First-principles data

[PET-OMAD-S+D3(BJ) (machine-learned potential)] Te2AsPS (space group C2/m) (remark: doubtful: the cell and its end members may not have kept one structure): energy of mixing from Te2As2S and Te2P2S in the R-3m structure = 14.10 meV/atom